Relaxed structures from a DFT study of Cu on Zn's site next to S on O's site in ZnO (P63mc)

They can include metastable forms, forms that only their symmetry keeps from distorting, and reference structures, such as a clean host or a free molecule. Many lattices were held, and may come from another functional. Learned potentials proposed many of the starting structures, and made any amorphous part.

A supercell with the defect (1 Cu, 69 O, 1 S and 69 Zn atoms, net moment 1 μB), relaxed in HSE06:
140
Lattice="0 11.2078 -5.2115 8.0885 -8.4059 -5.2115 -8.0885 -8.4059 -5.2115" pbc="T T T"
O -0.033 -9.401 -13.669
O -0.041 -3.647 -13.641
Zn -0.164 -7.572 -12.993
Zn -1.612 -4.675 -13.036
Zn 1.618 -4.423 -12.95
Zn -3.237 -1.879 -13.033
Zn -0.023 -1.791 -13.014
Zn 3.263 -1.79 -13.015
O -0.011 -13.049 -11.052
O -1.621 -10.272 -11.058
O 1.621 -10.268 -11.053
O -3.241 -7.468 -11.06
O -1.609 -4.679 -11.054
O -3.22 -1.887 -11.055
O -4.794 0.842 -11.128
O -0.019 -7.487 -11.032
O 3.274 -7.495 -11.005
O 1.622 -4.625 -10.999
O 0.004 -1.852 -11.038
O 3.245 -1.848 -11.039
O -1.612 0.935 -11.048
O 1.623 0.937 -11.045
O 4.863 0.948 -11.043
Cu -6.294 1.972 -10.795
Zn 1.625 -6.536 -10.476
Zn -0.034 -14.914 -10.405
Zn -1.632 -12.134 -10.42
Zn 1.614 -12.136 -10.425
Zn 0.001 -9.357 -10.413
Zn -1.629 -6.538 -10.412
Zn -3.233 -3.752 -10.436
Zn -0.021 -3.717 -10.404
Zn 3.263 -3.712 -10.402
Zn -4.851 -0.977 -10.414
Zn -1.623 -0.931 -10.42
Zn 1.624 -0.925 -10.412
Zn 4.873 -0.918 -10.423
Zn -3.241 1.847 -10.418
Zn 0.006 1.872 -10.43
Zn 3.244 1.875 -10.43
Zn 6.524 1.86 -10.438
S -6.428 1.899 -8.584
O -3.23 -9.326 -8.463
O -4.847 -6.525 -8.462
O 1.615 -6.544 -8.482
O -3.223 -3.773 -8.459
O 6.457 -3.758 -8.46
O 0.03 1.877 -8.454
O 3.216 1.878 -8.452
O 6.409 1.868 -8.454
O -1.624 4.669 -8.451
O 1.614 4.671 -8.457
O -1.645 -12.11 -8.444
O 1.619 -12.121 -8.443
O 0.002 -9.342 -8.439
O 3.242 -9.343 -8.43
O -1.625 -6.554 -8.439
O 4.854 -6.542 -8.435
O -6.473 -3.738 -8.447
O -0.008 -3.74 -8.431
O 3.241 -3.735 -8.43
O -4.803 -1.011 -8.439
O -1.601 -0.946 -8.441
O 1.621 -0.935 -8.434
O 4.844 -0.938 -8.441
O -3.151 1.863 -8.447
O 4.852 4.664 -8.447
O -4.815 4.763 -8.44
Zn -4.822 -10.315 -7.899
Zn -1.624 -10.251 -7.811
Zn 1.622 -10.259 -7.807
Zn 4.876 -10.248 -7.803
Zn -3.251 -7.471 -7.811
Zn 0.006 -7.47 -7.831
Zn 3.228 -7.469 -7.832
Zn -4.856 -4.663 -7.819
Zn -1.614 -4.694 -7.814
Zn 1.618 -4.685 -7.847
Zn 4.852 -4.682 -7.812
Zn -6.472 -1.864 -7.823
Zn -3.188 -1.927 -7.814
Zn 0.014 -1.876 -7.809
Zn 3.233 -1.871 -7.808
Zn 6.442 -1.907 -7.825
Zn -1.554 0.923 -7.822
Zn 1.624 0.933 -7.813
Zn 4.81 0.932 -7.827
Zn -3.247 3.733 -7.825
Zn -0.003 3.744 -7.832
Zn 3.229 3.744 -7.827
Zn -1.609 6.536 -7.82
Zn 1.613 6.534 -7.82
Zn -4.648 0.812 -7.744
O 3.225 -7.469 -5.85
O -6.52 -7.371 -5.911
O 1.613 -4.683 -5.868
O -0.002 3.741 -5.855
O -0.016 9.327 -5.934
O -3.273 -7.488 -5.831
O -0.013 -7.472 -5.85
O 6.467 -7.468 -5.833
O -4.854 -4.655 -5.842
O -1.627 -4.688 -5.841
O 4.855 -4.678 -5.839
O -3.226 -1.879 -5.841
O 0.006 -1.873 -5.831
O 3.234 -1.873 -5.828
O -1.611 0.934 -5.849
O 1.617 0.932 -5.832
O -3.237 3.736 -5.844
O 3.229 3.74 -5.849
O -1.612 6.541 -5.844
O 1.615 6.531 -5.843
Zn -1.638 -6.556 -5.215
Zn -4.877 -6.519 -5.203
Zn 1.607 -6.541 -5.221
Zn 4.844 -6.548 -5.213
Zn -0.002 -3.756 -5.238
Zn 3.227 -3.757 -5.241
Zn -3.23 -3.742 -5.205
Zn -4.844 -0.963 -5.19
Zn -1.617 -0.931 -5.226
Zn 1.619 -0.935 -5.209
Zn 4.857 -0.927 -5.228
Zn -3.21 1.879 -5.192
Zn -0.004 1.88 -5.232
Zn 3.237 1.877 -5.226
Zn -1.615 4.678 -5.226
Zn 1.61 4.67 -5.214
Zn 0.013 7.514 -5.232
O 0.005 -3.755 -3.268
O 3.233 -3.77 -3.267
O -1.618 -0.91 -3.259
O -0.023 1.891 -3.261
O -3.206 -3.701 -3.232
O 1.634 -0.924 -3.215
Zn -0.019 -1.885 -2.662
Zn 1.6 0.982 -2.681
Zn -1.613 0.939 -2.597
Zn -0.005 3.748 -2.605
